First-principles data

rev-vdW-DF2 gives Ga₇InSe₇S in P3m1 (under 6 GPa pressure) a volume per atom of 22.0 A^3/atom. DFT (r2SCAN) gives MoAlNb₂ in Fm3̄m (remark: without LO-TO splitting) a highest phonon wavenumber at q = 0 (without LO–TO splitting) of 323 cm^-1. LDA+U predicts that AmCl₃ (americium trichloride) in P6₃/m has a net spin moment of 1.50 Bohr magnetons per atom. LAK gives Zn₂Sn₄S₃Se₃ in C2/m (under 6 GPa pressure) a density of states N(E) averaged over approximately E_F ± 0.4 eV of 0.112 states/eV per atom. DFT (r2SCAN) gives HgInCsSe₂ in Cmme (remark: doubtful: the gap is so narrow that the bands may be crossed or inverted) a computed E_g^dir of 0.071 eV. hybrid DFT (HSE06) predicts that Eu₂GeN₂O₂ in P3̄m1 has a net spin moment of 1.71 Bohr magnetons per atom. r2SCAN+D3(BJ) predicts that Sn₄S₅Se₂Te in P3m1 (under uniaxial strain of -1.5% in the [112̄0] direction) has a density of states N(E) averaged over approximately E_F ± 0.4 eV of 0.139 states/eV per atom, an elastic strain energy of 1.875 meV/atom and a uniaxial stress (+ tensile, − compressive) of -1.512 GPa. HSE06+SOC gives C₁₄H₂₄N₂NiO₁₅P₄ in C2/c (under 2 GPa pressure) a maximum site-projected spin moment of 1.716 μB and a maximum magnitude of the site-projected orbital moment of 0.149 μB. PET-MAD-S 1.6 (machine-learned potential) gives AlScZnSe₂Te₂ in C2 an enthalpy of formation of -0.96 eV per atom. DFT (PBEsol) predicts that SrMnTeO6 in P312 has a volume per atom of 13.4 A^3/atom. B3LYP gives Zn₂Mg₂CsAs₃ in Pmmm a computed VBM–CBM gap of 1.75 eV. HSE06+D3 predicts that TiSHCl in R3m has a cell length a of 3.240 angstrom, a c of 19.26 angstrom, a ρ_calc of 3.310 g cm⁻³, a mean nearest-neighbour distance of 2.168 angstrom, a shortest bond length from Ti to its first coordination sphere of 1.871 angstrom and a distance from titanium to the furthest atom in its first coordination sphere of 1.871 angstrom.